Simulation summary

[transition-state theory on rev-vdW-DF2//r2SCAN+rVV10] amorphous Al₂O₃ film surface with an areal OH density of 7.2/nm², reaction [C5H7O2]* + HfCl4 → Cl* + [C5H7O2]HfCl3* at a full inhibitor layer of acetylacetone (enol) (bound by Hacac + OH* → C5H7O2* + H2O; 3.6 per nm²), 1.11 nm² cell, gas at 10 Pa (remark: not checked against measurements; a product has no bond to the surface, and might desorb; an unconfirmed saddle; one patch of a glass that a learned potential made; the slab has a lower form; with estimated vibrations): log10(k_−1/s⁻¹) for the reverse step at 250 °C = -4.0
[ωB97X-D3(BJ)] gaseous SO2F2, name: sulfuryl fluoride: energy of zero-point vibrations = 0.435 eV, lowest harmonic vibrational frequency = 383 cm^-1, highest ν_harm = 1536 cm^-1
[LAK on r2SCAN geometries] amorphous InGaZnO₄ generated with a cooling rate of 3 K/ps, O atom (bonded to 2 Ga and 1 Zn at 1.82 to 1.93 Å), defect-free, quenched sample 2 (remark: such values missed their lab check; a learned potential made the glass): oxygen-17 quadrupolar coupling C_Q = 4.41 MHz
[transition-state theory on r2SCAN+rVV10] bare Mo(110), reaction [C8H17S]* + Mo(CO)6 → [C8H17S]Mo(CO)5* + CO at a full inhibitor layer of 1-octanethiol (bound by OctSH → C8H17S* + ½ H2; 5.9 per nm²), less one molecule per cell,, 1.54 nm² cell, gas at 10 Pa (remark: not checked against measurements; a structure isn't fully relaxed; from a constrained structure, not a true saddle; the reference layer relaxed to a lower form; with estimated vibrations): Arrhenius parameter E_a for the rate constant from the adsorbed state at 250 °C = 2.83 eV, log10(ν / s⁻¹) of the reaction out of the adsorbed state at 250 °C = 9.0, log10(k/s⁻¹) from the adsorbed state at 250 °C = -18.3, log10 of the probability of reaction per gas-surface collision at 250 °C = -31.6
[RPBE on rescaled r2SCAN geometries] NiSi₂ in #225, freestanding [110]-oriented nanowire, 0.47 nm in diameter,, 5 atoms per repeat, as Ni2Si3 (remark: its moments gain little, and may vanish with more k-points): density of states at the Fermi level = 0.760 states/(eV atom)
[LAK on r2SCAN geometries] amorphous form of Ga₂O₃, Ga atom (bonded to 5 O at 1.84 to 2.02 Å), defect-free, quenched sample 1 (remark: such values missed their lab check; a learned potential made the glass): gallium-71 quadrupolar coupling C_Q = -20.4 MHz
[HSE06//r2SCAN+rVV10] β-Si₃N₄(0001) with 6.0 OH and 6.0 NH per nm², after Cl-for-OH exchange at 4.0 per nm², 1.50 nm² cell (remark: the starting surface has a lower form): E_v of the slab's upper half relative to E_vac = -7.11 eV, LUMO level of the upper half of the slab relative to vacuum = -1.05 eV
[PBE0-D3(BJ)//ωB97X-D3(BJ)] gaseous Co(allyl)(CO)2, name: (allyl)dicarbonylcobalt (remark: not checked against measurements): vertical electron affinity (VEA) = 0.22 eV, anion vertical electron detachment energy (VEDE) = 1.91 eV
[harmonic transition-state theory on RPBE//rev-vdW-DF2] splitting of chemisorbed SiHBr₃ into adsorbed SiHBr₂ and a bromine adatom on Si-terminated NbSi₂(101̄2) (remark: a lower path, on which other bonds change too, may exist; further bonds break past the saddle): log10 of the reverse reaction rate per site in s⁻¹ at unit coverages and 300 °C = 0.5, log10 of the reactive sticking coefficient at 300 °C = -11.2
[rev-vdW-DF2] HCl* on Si-terminated TiSi₂(021) (C49 phase, cell with a < c < b) (remark: this method missed its lab check on binding energies): ΔG of adsorption at 200 °C and a pressure of 10 Pa, harmonic adsorbate model = 0.73 eV, ΔG of adsorption at 300 °C and a pressure of 10 Pa, harmonic adsorbate model = 0.92 eV, ΔG of adsorption at 400 °C and a pressure of 10 Pa, harmonic adsorbate model = 1.12 eV
[CCSD(T)//PBE0-D3(BJ)] gas-phase reaction Al(N(CH3)2)2(CH3) → Al(N(CH3)2)(CH3) + N(CH3)2 (remark: not checked against measurements): Δ_rH(298 K) = 386.1 kJ mol⁻¹
[DFT (PBEsol)] amorphous SiO₂ with 2.1 OSiMe3/nm² and 2.1 OH/nm², band of the O-H stretch of hydrogen-bonded OH bonded to Si (one mode per cell), 1.5 nm² cell (remark: one small patch, and a learned potential made the glass): mean bond length ⟨r⟩ of the stretching bonds = 0.988 Å